With PBE, we obtain for a (111) slab of LaH2 (t ≈ 10 Å, outermost H atoms replaced with Br) a calculated band gap of 0.00 eV. Calculations on the (010) surface of Ga5P2As2Sb [Cm] (4.0 Å film) with LDA (remark: doubtful: it includes the strain energy of another functional's geometry) yield a surface energy of 0.65 J/m2. With PET-OMat-S (machine-learned potential), we obtain for the (100) face of ThCr2Si2-type Pd2BaAs2 [I4/mmm, no. 139] (6.8 Å thick film) a surface energy of 0.57 J/m2. Calculations on a two-dimensional crystal of monoclinic Ge2AsP [Cm, no. 8] (2 monolayers) with PBE0@PBE (remark: doubtful) yield an ionization energy of 5.22 eV.